Calculated properties

r2SCAN-D4/SMD//B3LYP-D4 predicts that the aqueous cleavage of the Si-O bond of Si(OH)3-OPO(OH)2 (a cluster model of phosphosilicate glass) by HO2⁻ (keeping its O-O bond) (3 added explicit waters, c(etchant) = 1 mol/L, along the associative path) (remark: this method missed its lab check) has a Gibbs energy barrier at 25 °C (largest rise from the reactants or any minimum reached first) of 56.0 kJ/mol and a log10 of the Eyring rate per bond in s⁻¹ (25 °C, 1 mol/L of etchant) of 3.0.
ωB97M-V/C-PCM//B3LYP-D4 predicts that the aqueous cleavage of the Hf-O bond of Hf(OSiH3)2(OH)-OSiH3 (a cluster model of a silicate of Hf) by HF2⁻ (3 further explicit waters, etchant at 1 mol/L, a path on which the metal first binds the new group) (remark: this method missed its lab check; the metal has fewer neighbors than in many solids, so may react far more easily than its film; the metal may hold too few waters; ωB97M-V's barriers on metals are below measured ones; forms with a further bridge, which can be much lower, were left out) has a Gibbs energy barrier at 25 °C (largest rise from the reactants or any minimum reached first) of 75.2 kJ/mol and a log10 of the Eyring rate per bond in s⁻¹ (25 °C, 1 mol/L of etchant) of -0.4.
ωB97M-V/SMD//B3LYP-D4 gives the aqueous cleavage of the Si-Si bond of SiH2-Si on an edge of a ten-atom cage cut from silicon and capped with H, as on a (100) face (a cluster model of silicon) by HF (3 further explicit waters, etchant at 1 mol/L, associative path) (remark: this method missed its lab check; rough, as its top isn't a saddle) a Gibbs energy barrier at 25 °C (largest rise from the reactants or any minimum reached first) of 94.0 kJ/mol, a log10 of the Eyring rate per bond in s⁻¹ (25 °C, 1 mol/L of etchant) of -3.7 and a log10 of the second-order Eyring rate constant per bond in L mol⁻¹ s⁻¹ (25 °C, dilute limit) of -3.7.
ωB97M-V/SMD//B3LYP-D4 predicts that the aqueous cleavage of the Si-O bond of Si(OH)3-OC2H5 (a cluster model of deposited SiO2) by HF (3 further explicit waters, etchant at 1 mol/L, an alternative to the lowest path found, associative path) (remark: this method missed its lab check) has a Gibbs energy barrier at 25 °C (largest rise from the reactants or any minimum reached first) of 65.8 kJ/mol.
ωB97M-V/SMD//B3LYP-D4 gives the H$_{3}$PO$_{4}$-assisted aqueous-phase reaction GeH$_{2}$(OH)-GeH$_{3}$ + H2O (Ge–Ge cleavage, Ge cluster model) (adduct-free direct pathway, 1 M etchant, 3 added explicit waters) (remark: this method missed its lab check; ωB97M-V's barriers for Ge and SiGe are far above those from measured etch rates) a Gibbs energy barrier at 25 °C (largest rise from the reactants or any minimum reached first) of 154.5 kJ/mol, a log10 of the Eyring rate per bond in s⁻¹ (25 °C, 1 mol/L of etchant) of -14.3 and a log10 of the second-order Eyring rate constant per bond in L mol⁻¹ s⁻¹ (25 °C, dilute limit) of -14.3.
r2SCAN-D4/SMD//B3LYP-D4 gives the cleavage of the Si–Si bond in the Si cluster model SiH$_{2}$(SiH$_{3}$)-SiH$_{3}$ by HF in water (plus 6 explicit H2O, etchant conc. 1 M, proceeding directly with no adduct on a path other than the lowest found) (remark: this method missed its lab check) a Gibbs energy barrier at 25 °C (largest rise from the reactants or any minimum reached first) of 109.7 kJ/mol.
r2SCAN-D4/SMD//B3LYP-D4 gives the aqueous oxidation of the Ge-H bond of GeH3-H by H2O2 with HF (3 further explicit waters, etchant at 1 mol/L, its parts already together, one-step oxidation) (remark: this method missed its lab check; B3LYP-D4 and ωB97M-V disagree, so the saddle may be misplaced; ωB97M-V's barriers for Ge and SiGe are far above those from measured etch rates) a Gibbs energy barrier at 25 °C (largest rise from the reactants or any minimum reached first) of 85.7 kJ/mol and a log10 of the Eyring rate per bond in s⁻¹ (25 °C, 1 mol/L of preassociated etchant) of -2.2.
LC-ωPBE-D3(BJ)/SMD//B3LYP-D4 predicts that the aqueous oxidation of the Ge-Ge bond of Ge(OGeH3)3-GeH3 (a cluster model of germanium under its native oxide) by peracetic acid (extra explicit H2O: 3, etchant: 1 mol/L, reaction type: multistep oxidation) (remark: this method missed its lab check; B3LYP-D4 and ωB97M-V disagree, so the saddle may be misplaced; ωB97M-V's barriers for Ge and SiGe are far above those from measured etch rates) has a Gibbs energy barrier at 25 °C (largest rise from the reactants or any minimum reached first) of 127.4 kJ/mol and a log10 of the Eyring rate per bond in s⁻¹ (25 °C, 1 mol/L of etchant) of -9.5.
LC-ωPBE-D3(BJ)/SMD//B3LYP-D4 predicts that the aqueous cleavage of the Ge-H bond of GeH(SiH3)2-H (a cluster model of SiGe) by OH⁻ with N(CH3)4⁺ (3 further explicit waters, etchant at 1 mol/L, its parts already together, an alternative to the lowest path found, direct path with no adduct) (remark: this method missed its lab check; ωB97M-V's barriers for Ge and SiGe are far above those from measured etch rates) has a Gibbs energy barrier at 25 °C (largest rise from the reactants or any minimum reached first) of 125.6 kJ/mol.
r2SCAN-D4/SMD//B3LYP-D4 predicts that Si-H bond oxidation by H$_{2}$O$_{2}$ with NH$_{3}$ in aqueous solution, SiH$_{2}$(GeH$_{3}$)-H cluster model of SiGe (1 mol dm⁻³ preassociated etchant, 3 further water molecules treated explicitly, oxidation in more than one elementary step) (remark: this method missed its lab check) has a Gibbs energy barrier at 25 °C (largest rise from the reactants or any minimum reached first) of 65.6 kJ/mol and a log10 of the Eyring rate per bond in s⁻¹ (25 °C, 1 mol/L of preassociated etchant) of 1.3.
ωB97M-V/C-PCM//B3LYP-D4 predicts that aqueous Si-O bond scission in Si(CH$_{3}$)$_{2}$(OH)-OSiH$_{3}$ (low-k OSG cluster model) by 2 HF (3 additional explicit water molecules, 1 M preassociated etchant, associative pathway) (remark: this method missed its lab check) has a Gibbs energy barrier at 25 °C (largest rise from the reactants or any minimum reached first) of 80.5 kJ/mol and a log10 of the Eyring rate per bond in s⁻¹ (25 °C, 1 mol/L of preassociated etchant) of -1.3.
LC-ωPBE-D3(BJ)/SMD//B3LYP-D4 gives Si-O bond breaking by H$_{3}$PO$_{4}$(aq) plus H$_{3}$O⁺(aq) in SiO$_{2}$ modeled as a Si(OSiH$_{3}$)$_{3}$-OSiH$_{3}$ cluster (3 additional explicit water molecules, 1 M preassociated etchant, alternative associative pathway, not the lowest path found) (remark: this method missed its lab check) a Gibbs energy barrier at 25 °C (largest rise from the reactants or any minimum reached first) of 75.9 kJ/mol.